crystal & symmetry & case & theory & alloy formation energy relative to the end members [meV/atom] & regular solution parameter Ω [eV per shared site] & net spin moment m$_{s}$ [μ_B/atom] & calculated density [g/cm³] & V/V$_{Vegard}$ − 1 [%] \\
\hline
Cr$_{1.5}$V$_{1.5}$Ge & Pm-3n, #223 & random alloy & DFT (r2SCAN) & -28.7 & -0.153 & 0.00 & 7.45 & -2.9 \\